lanthanum copper cobalt phosphide (LaCuCoP2) (space group I-4m2, no. 119) | r²SCAN (remark: doubtful: it relaxed to a cell whose proportions differ from the given one's by over 8%) | average volume per atom: 16.4 Å3/atom
zirconium(IV) oxide (space group Pnma, no. 62) | r²SCAN (remark: doubtful: two programs disagree under PBEsol) | n(589 nm): 2.095; vs experiment: ZrO2 (phase not stated): refractive index 2.05 (at 525 nm, approximate, for 500-550 nm)
Ti-Ta-Ir compound Ti5TaIr2 (space group P-4m2, no. 115), neutral Ti-on-Ta antisite defect, 32-atom supercell | r²SCAN | average outward relaxation of the first-neighbor shell around the defect: -0.010 angstrom | maximum atomic displacement in the host lattice: 0.017 angstrom
Zr-Cu-Al compound Zr5Cu2Al (space group I4/mmm, no. 139), (1 0 0) surface, 8.6-Å-thick slab | HSEsol | workfunction: 3.72 eV
Zn5S2SeTe2 (space group I-4m2), neutral Se interstitial, 30-atom cell, from the pure elements | vdW-DF2 (remark: doubtful: it includes the strain energy of another functional's geometry) | E_f: 2.75 eV
NdAl3B4O12 (space group R32) | HSE (remark: doubtful) | calculated maximum gap around the Fermi energy: 5.665 eV | calculated E_LUMO − E_HOMO: 5.665 eV
Sc3Zn4Si2 (space group P31m), In substituting for Si, 1 in 6 | GGA-PBEsol | substitutional energy: 1.14 eV
Ru-Rh-Ni-Al compound RuRh2NiAl4 (space group P4mm, no. 99), (1 1 0) surface, 8.4-Å-thick slab | HSE (remark: doubtful: it includes the strain energy of another functional's geometry) | surface energy σ: 2.17 J m-2
CsLi3Ta2Nb2S12 (space group C2/m) | HSE | mean separation ⟨d⟩ between tantalum and its 6 closest neighbors: 2.434 angstrom | mean separation ⟨d⟩ between niobium and its 6 closest neighbors: 2.438 angstrom
lithium palladium iodide (Li2PdI6), Mg atom occupying a Li lattice site in a sheet, sublattice concentration 1/8 | HISS | ionization energy: 5.98 eV
Pt3AuSb8 (space group R-3), (0001) surface, 3.8 Å film | PET-OMat-S (machine-learned potential) | surface energy σ: 0.47 J m-2
ordered Ac2Si0.5Ge0.5I2 (space group P2/m, no. 10) | rev-vdW-DF2 (remark: doubtful) | m_h* (harmonic average over directions): 0.408 m_0
SnSi3 (space group P3m1), neutral Si vacancy (site 4 of 9), 36-atom cell, Si-rich | SOGGA11 (remark: doubtful: it includes the strain energy of another functional's geometry) | E_f: 3.05 eV
SrFeB (space group P4/nmm) | r²SCAN (remark: doubtful: it includes the strain energy of another functional's geometry) | formation enthalpy: -0.08 eV atom⁻¹
Ca2PF (space group Pmmn), (010) surface, 10.6 Å film | HSE | calculated smallest direct gap: 0.495 eV
lanthanum scandium palladium silicide (La2ScPd4Si3) (space group C222, no. 21), Ga atom occupying a Si lattice site (5-fold site), sublattice concentration 1/9 | r²SCAN | substitutional energy: 0.22 eV
Co-Pt compound CoPt2 (space group Cmcm, no. 63) | GGA-PBEsol | density of states within about 0.2 eV of the Fermi energy: 0.990 states/eV per atom | DOS spin polarization near E_F: -48.77 % | maximum atom-resolved spin moment: 1.994 μ_B
Co-Pd compound Co6Pd (space group R-3m, no. 166), (11-20) surface, 5.0-Å-thick slab | r²SCAN | net spin moment: 1.70 μ_B/atom
plumbic oxide (space group Pnma, no. 62), (0 0 1) surface, 11.3-Å-thick slab | SevenNet-0 (machine-learned potential) | surface energy σ: 0.96 J m-2
HZn2BO4 (space group P21, no. 4), neutral Zn-site vacancy (site 2 of 2), 32-atom supercell | GGA-PBEsol | net spin magnetization integrated over the cell: 2 μ_B | maximum atom-resolved spin moment: 0.232 μ_B
tantalum(IV) selenide (space group R-3m, no. 166), 2D form, 1 monolayer | HSE06+D3(BJ) (remark: doubtful: it includes the strain energy of another functional's geometry) | formation enthalpy: -0.70 eV atom⁻¹
Cs2RhF4Cl2 (space group I4/mmm), neutral Cs vacancy, 36-atom cell | r²SCAN+D3(BJ) | net spin magnetization integrated over the cell: 5 μ_B | maximum atom-resolved spin moment: 0.757 μ_B
ordered Mg0.25Hg0.25Zn0.5Te (space group Fmm2, no. 42) | HSE | calculated bandgap: 1.80 eV
Y2BiTe (space group R-3m) | GGA-PBEsol | C13: 50.79 GPa | C33: 87.74 GPa | C44: 54.00 GPa | Poisson's ratio (Hill): 0.277 | polycrystalline longitudinal sound velocity: 3.842 km/s | transverse acoustic velocity v_T in polycrystalline form: 2.135 km/s
Ti-Nb-Mo compound TiNb2Mo3 (space group P4/mmm, no. 123), (1 0 1) surface, 12.0-Å-thick slab | HSE | density of states within about 0.2 eV of the Fermi energy: 0.774 states/eV per atom
Mn2Co2Ni2Au2N (space group Fmmm, no. 69) | OFR2 | net spin moment: 1.12 μ_B/atom
Ti-Ta-Nb-Ir compound TiTaNbIr (space group F-43m, no. 216), (1 1 0) surface, 6.7-Å-thick slab | r²SCAN+SOC | workfunction: 4.49 eV
InGeTe3 (space group R-3, no. 148), 2D form, 2-layer | TM | electron affinity χ: 4.27 eV
Ca-Ru-Ni-Ga compound CaRuNiGa2 (space group I-4m2, no. 119), (1 0 0) surface, 8.3-Å-thick slab | vdW-DF3-opt1 (remark: doubtful: it includes the strain energy of another functional's geometry) | surface energy σ: 1.60 J m-2
Ba-Rh-Cu compound BaRhCu2 (space group R-3m, no. 166), (11-20) surface, 8.5-Å-thick slab | HSE | calculated bandgap: 0.00 eV
iridium bismuth antimonide (IrBiSb) (space group P21/c, no. 14), (1 0 0) surface, 6.1-Å-thick slab | SevenNet-0 (machine-learned potential) | surface energy σ: 0.45 J m-2
Mg-La-Al compound MgLa3Al2 (space group P-3m1, no. 164) | GGA-PBEsol (remark: without LO-TO splitting) | top zone-centre optical mode: 226 cm-1